DFT results

crystal & system & method & remark & net Bader charge of the tungsten atom under attack [e] & net atomic charge of the leaving O from Bader analysis [e] & atoms-in-molecules (AIM) net charge of the molecule's chlorine [e] & net atomic charge of the transferred H from Bader analysis [e] \\
\hline
WO$_3$ with an amorphous structure & reaction W-O + HCl → W-Cl + H-O of one molecule with one W-O bond, at one 1.7 Å bond picked for a low transition state, with the attacked W bonded to 4 O, and the leaving O to 1 W, in the product & r2SCAN+rVV10 & a learned potential made the glass; other bonds change too; its cells are open ones, with large voids; the molecule splits at another bond first; the attacked bond doesn't fully break & 2.98 & -1.11 & -0.56 & 0.68 \\